1. RbKSiS3 in C2/m: HSE06 volume 29 Å3/atom